Computed values

GGA-PBEsol predicts that Au5Cu4 [I4/mmm] (remark: without LO-TO splitting) has a highest Γ-point phonon frequency of 181 1/cm.